Computed values

Ca$_{2}$Ag$_{3}$TaO$_{6}$ in C2/m, No. 12 by DFT-r2SCAN → m$_{h}$* along b 1.9 m_e, hole effective mass at 8° from the a* axis 2.2 m_e, hole effective mass m$_{h}$* at 8° from [001] 5.5 m_e
Fr$_{3}$PaF$_{8}$ in I4/mmm, No. 139 by DFT-r2SCAN → ab-plane hole mass 18 m_e
TlMnSn$_{2}$Cl$_{8}$ in P$\bar{1}$, No. 2 by r²SCAN+U+rVV10 → effective hole mass 14° away from the [1$\bar{1}$$\bar{1}$] direction 0.87 m_e, hole effective mass at 25° from the normal to the ac plane 0.99 m_e, m$_{h}$* (14° from a) 3.6 m_e
Fe$_{2}$ScO$_{2}$(BO$_{3}$) in Pbam, No. 55 by r²SCAN+U → hole effective mass along c 2.0 m_e
YFe2Br8 in Cm by r²SCAN+U+rVV10 → hole effective mass along c 12 m_e, m$_{h}$* along b 23 m_e
YBiTe$_{3}$ in P2$_{1}$/m, No. 11 by r²SCAN+rVV10 → effective mass of holes at 17° to the ab-plane normal 0.59 m_e, m$_{h}$* along b 0.80 m_e, m$_{h}$* (17° from a) 1.1 m_e
KPbScCl$_{6}$ in P$\bar{3}$1c, No. 163 by r²SCAN+rVV10 → ab-plane hole mass 9.4 m_e, hole effective mass along c 15 m_e
RbTaSiS$_{5}$ in P$\bar{1}$, No. 2 by r²SCAN+rVV10 → effective hole mass 12° away from the [11$\bar{1}$] direction 0.89 m_e, effective hole mass 5° away from the [1$\bar{1}$1] direction 1.3 m_e, effective hole mass 20° away from the [1$\bar{1}$$\bar{1}$] direction 3.0 m_e
SbP$_{2}$O$_{7}$ in P2$_{1}$/c, No. 14 by DFT-r2SCAN → m$_{h}$* (2° from a) 19 m_e, effective mass of holes at 2° to the ab-plane normal 29 m_e
CePdI6 in P-31m by r²SCAN+rVV10 → ab-plane hole mass 6.0 m_e, hole effective mass along c 2.8 m_e
CaPbBr$_{4}$ in C2/m, No. 12 by r²SCAN+rVV10 → effective mass of holes at 10° to the ab-plane normal 0.61 m_e, m$_{h}$* along b 1.1 m_e, m$_{h}$* (10° from a) 1.7 m_e
weberite-type Sm$_{3}$TaO$_{7}$ in Cmcm, No. 63 by DFT-r2SCAN → hole effective mass along [100] 0.98 m_e, m$_{h}$* along b 3.1 m_e, hole effective mass along c 3.5 m_e
C18H9Cl2N3O3 in P-1 by r²SCAN+rVV10 → hole effective mass along [100] 2.0 m_e, hole effective mass at 7° from the b axis 4.7 m_e
Cs$_{2}$YbIBrCl$_{2}$ in I4mm, No. 107 by r²SCAN+rVV10 → ab-plane hole mass 33 m_e
Ruddlesden–Popper Sr$_{2}$FeO$_{3}$F by r²SCAN+U → ab-plane hole mass 0.88 m_e
CsHf$_{2}$(AsO$_{4}$)$_{3}$ in R$\bar{3}$c, No. 167 by DFT-r2SCAN → ab-plane hole mass 11 m_e, hole effective mass along c 10 m_e